intermetallic Hf₄Fe₃Pt [Pmmm], FM ordering | AM05 | DOS near E_F (about ±0.4 eV): 0.738 states/eV per atom | electron spin polarization in an energy window around E_F: 25.52 % | largest local magnetic moment (spin contribution): 0.851 μB